Zr2AuAg [I4/mmm], (1 0 0) slab, thickness t = 10.6 Å
functional: DFT (PBEsol)
surface energy per unit area: 1.63 J m-2

Na2HOBr [P21/m], (0 1 0) slab, thickness t = 7.4 Å
functional: r2SCAN+D4
surface energy per unit area: 0.39 J m-2